First-principles data

| formula | space group | method | harmonic mean of the directional hole effective masses [m_0] |
|---|---|---|---|
| Y₂Sc₂GaN₅ | C2/m | PBE | 0.465 |